Calculated properties

Within ωB97M-V//ωB97X-D3(BJ), the gas-phase dissociative electron attachment e⁻ + TaOI → TaI⁻ + O (remark: not checked against measurements; a ground state's spin is unsure) is found to have a thermochemical threshold energy at 0 K of 6.31 eV.

the Br-loss channel forming SiHFCl⁻ in DEA to gaseous SiHFClBr was studied in B2GP-PLYP-D3(BJ)//ωB97X-D3(BJ) (remark: not checked against measurements), where its thermochemical threshold energy at 0 K equals 2.08 eV.